crystal & system & method & minimum adsorbate–surface H–Co distance [Å] \\
\hline
atomic H adsorbed on Co/Si-terminated CoSi(100) precovered with 4.3 PF3 per nm² & 1.17 nm² cell & rev-vdW-DF2 & 1.50 \\